Simulation summary

When the (001) surface of GaAl2As3 (Immm) (16.8 Å film) is calculated with LDA, the electronic density of states near the Fermi level (within about 0.2 eV) is 0.488 states/eV per atom.
We ran HSE06 on SrMg2CO (No. 156) and found that its calculated E_g^dir is 0.228 eV.
When H(i)[0] in rutile MgF2 (No. 136) (24-atom cell, F-rich) is calculated with PBE, the ΔE_f is 3.14 eV.
When Al(Hg) (site 1 of 3) in Cd3Hg3Se2Te4 (No. 1) (1 in 6) is calculated with WC, the calculated energy of the lowest unoccupied state relative to the highest occupied state is 0.000 eV.
When the (100) surface of RuNi2Si6 (I4/mmm) (5.8 Å film) is calculated with PBE, the γ_surf is 1.34 J/m2.
When V(F)[0] in sodium gold fluoride (NaAuF4) (No. 140) (24-atom cell) is calculated with r2SCAN, the maximum displacement of a host atom from its unrelaxed position is 0.197 angstrom.
We ran HSE06 on the (001) surface of LiScO2 (P41212) (6.6 Å film) and found that its calculated E_g is 4.51 eV.
We ran LDA on a neutral Zn vacancy in ZnTe (I-4m2) (under -1% of biaxial strain in the (001) plane, 32-atom cell, Te-rich) (remark: doubtful: it includes the strain energy of another functional's geometry) and found that its ΔE_f is 1.49 eV.
When the (11-20) surface of Al2PAs (R3m) (11.8 Å film) is calculated with PBEsol, the electron affinity χ is 4.51 eV.
We ran revPBE on Au2InSnBi2 intermetallic (No. 160) and found that its electronic density of states near the Fermi level (within about 0.4 eV) is 0.453 states/eV per atom.
We ran r2SCAN+SOC on Au(Ga) in strontium gallium aluminum silicide (SrGaAl2Si) (No. 164) (1 in 8) and found that its electronic density of states near the Fermi level (within about 0.4 eV) is 0.305 states/eV per atom.
When CuZnS2 (P3m1) is calculated with PBE, the stiffness matrix element C33 is 129.6 GPa and the stiffness matrix element C44 is 20.10 GPa.
We ran r2SCAN+D3(BJ) on Sb substituting for Te (next to 3 Ta) in TaW3S6Te2 (P3m1) (1 in 6) and found that its electronic density of states near the Fermi level (within about 0.4 eV) is 0.168 states/eV per atom.
When a neutral As-on-Sb antisite (site 1 of 3) in In5GaAs3Sb3 (Pm) (24-atom cell) is calculated with PBEsol, the calculated energy of the lowest unoccupied state relative to the highest occupied state is 0.000 eV.
We ran PBE on Li substituting for Pt in L12 ScPt3 (Pm-3m) (4.17% Li) and found that its lattice parameter a is 4.002 angstrom, its average distance from the dopant site to its 12 nearest neighbors is 2.808 angstrom and its relative change in volume per atom is -0.160 %.
We ran PBE on HfNbCN (No. 160) and found that its electronic density of states near the Fermi level (within about 0.4 eV) is 0.326 states/eV per atom.
When Br(i)[0] in potassium indium bromide (KInBr2) (No. 164) (36-atom cell) is calculated with PBEsol, the net spin magnetization integrated over the cell is 0.999 Bohr magnetons and the maximum atom-resolved spin moment is 0.122 Bohr magnetons.
When Ni substituting for Co in TaCo2 (Fd-3m) (1 in 16) is calculated with PBEsol, the electronic density of states near the Fermi level (within about 0.4 eV) is 1.373 states/eV per atom, the near-E_F spin polarization is -7.99 % and the maximum atom-resolved spin moment is 0.255 Bohr magnetons.
When Ag(Cu) in Cu (6.25% Ag) is calculated with PBE (remark: doubtful: the k-mesh, or the interpolation on it, may be too coarse), the electronic density of states near the Fermi level (within about 0.4 eV) is 0.306 states/eV per atom.
When the orthorhombic LaLuO3 (100) surface (8.8 Å film) is calculated with LDA, the average distance from each atom to its closest neighbor is 2.158 angstrom, the extent of the slab's atomic coordinates along the surface normal is 7.497 angstrom and the shortest interatomic distance is 2.047 angstrom.
We ran PET-OMat-S+D3(BJ) (machine-learned potential) on CaCdAsI (No. 25) and found that its mean atomic volume is 37.5 Å³ per atom.
We ran MACE-MPA-0 (machine-learned potential) on CoCu4 intermetallic (No. 12) and found that its mean atomic volume is 11.8 Å³ per atom.
When Si2GeS6 (No. 5) is calculated with PBEsol, the density is 2.754 g cm⁻³, the average distance from each atom to its closest neighbor is 2.151 angstrom, the lattice parameter a is 10.24 angstrom, the b-axis length is 5.571 angstrom, the lattice parameter c is 6.789 angstrom and the β (conventional cell) is 91.19 °.
When a (010) slab of Pd4Au3Ag2In3 intermetallic (No. 44) (18.9 Å film) is calculated with PBE, the work function is 4.39 eV.